{"formula": "the reaction NH2* → NH* + H* on Mo(321)", "xc": "harmonic transition-state theory on RPBE//rev-vdW-DF2", "log10 of the forward rate coefficient in s⁻¹ at 200 °C": 1.3, "log10 of the forward rate coefficient in s⁻¹ at 300 °C": 3.4, "log10 of the forward rate coefficient in s⁻¹ at 400 °C": 4.8, "log10 kb (s⁻¹ per site, unit coverages) at 300 °C": -0.1}
{"formula": "the reaction CHCHC* → CCHC* + H* on Ir(211)", "xc": "harmonic transition-state theory on rev-vdW-DF2", "remark": "this method missed its lab check on barriers", "log10 of the forward rate coefficient in s⁻¹ at 200 °C": 1.1, "log10 of the forward rate coefficient in s⁻¹ at 300 °C": 3.3, "log10 of the forward rate coefficient in s⁻¹ at 400 °C": 4.8, "log10 kb (s⁻¹ per site, unit coverages) at 300 °C": 5.1}
{"formula": "dissociation of BOC(CH3)(CHC(CH3)(O))* into acac* and B* on Rh(111)", "case": "acac: acetylacetonate", "xc": "harmonic transition-state theory on optB88-vdW//rev-vdW-DF2", "remark": "the same calculation in rev-vdW-DF2 missed its lab check on barriers; a much lower path may exist", "log10 of the forward rate coefficient in s⁻¹ at 200 °C": -3.4, "log10 of the forward rate coefficient in s⁻¹ at 300 °C": -0.5, "log10 of the forward rate coefficient in s⁻¹ at 400 °C": 1.5, "log10 kb (s⁻¹ per site, unit coverages) at 300 °C": 8.0}
{"formula": "CHOH_ads → COH_ads + H_ads on aluminum-terminated Al3Ti(110)", "xc": "harmonic transition-state theory on optB88-vdW//rev-vdW-DF2", "remark": "the same calculation in rev-vdW-DF2 missed its lab check on barriers", "log10 of the forward rate coefficient in s⁻¹ at 200 °C": 8.5, "log10 of the forward rate coefficient in s⁻¹ at 300 °C": 9.3, "log10 of the forward rate coefficient in s⁻¹ at 400 °C": 9.9, "log10 kb (s⁻¹ per site, unit coverages) at 300 °C": 9.9}
{"formula": "reaction Co(Cp)* → Co* + (Cp)* on Al/Co-terminated CoAl(110)", "xc": "harmonic transition-state theory on r2SCAN+rVV10//rev-vdW-DF2", "remark": "the same calculation in rev-vdW-DF2 missed its lab check on barriers; the energy of spin polarization is rev-vdW-DF2's; may be too high, as its change with spin is borrowed; a much lower path may exist; DFT didn't follow the whole path; the slab's lower magnetic state isn't used", "log10 of the forward rate coefficient in s⁻¹ at 200 °C": -2.6, "log10 of the forward rate coefficient in s⁻¹ at 300 °C": 0.0, "log10 of the forward rate coefficient in s⁻¹ at 400 °C": 1.8}
{"formula": "the reaction N2* → 2 N* on Mo/N-terminated β-Mo2N(001)", "xc": "harmonic transition-state theory on r2SCAN+rVV10//rev-vdW-DF2", "remark": "the same calculation in rev-vdW-DF2 missed its lab check on barriers; the barrier may be too low, as DFT didn't follow the whole path", "log10 of the forward rate coefficient in s⁻¹ at 200 °C": -2.0, "log10 of the forward rate coefficient in s⁻¹ at 300 °C": 0.7, "log10 of the forward rate coefficient in s⁻¹ at 400 °C": 2.6, "log10 kb (s⁻¹ per site, unit coverages) at 300 °C": -10.1, "log₁₀ of the surface reaction probability per collision from the gas phase at 300 °C": -3.1}
{"formula": "loss of one Cl atom from adsorbed SiCl3CH3 to the surface, forming SiCl2CH3* and Cl*, on Si-terminated MoSi2(112) in the tetragonal phase", "xc": "harmonic transition-state theory on optB88-vdW//rev-vdW-DF2", "remark": "the same calculation in rev-vdW-DF2 missed its lab check on barriers", "log10 of the forward rate coefficient in s⁻¹ at 200 °C": 4.2, "log10 of the forward rate coefficient in s⁻¹ at 300 °C": 5.6, "log10 of the forward rate coefficient in s⁻¹ at 400 °C": 6.6, "log10 kb (s⁻¹ per site, unit coverages) at 300 °C": -5.5, "log₁₀ of the surface reaction probability per collision from the gas phase at 300 °C": -6.1}
{"formula": "AlH3(ads) → AlH2(ads) + H(ads) on the Cu(111) surface", "xc": "harmonic transition-state theory on RPBE//rev-vdW-DF2", "log10 of the forward rate coefficient in s⁻¹ at 200 °C": 12.9, "log10 of the forward rate coefficient in s⁻¹ at 300 °C": 12.9, "log10 of the forward rate coefficient in s⁻¹ at 400 °C": 12.9, "log10 kb (s⁻¹ per site, unit coverages) at 300 °C": 12.0, "log₁₀ of the surface reaction probability per collision from the gas phase at 300 °C": 0.0}